Calculated properties

Compound  Symmetry  Functional  Formation energy from the elements [eV per atom]
BaLa2ZnTe5  No. 140  SG4  -1.33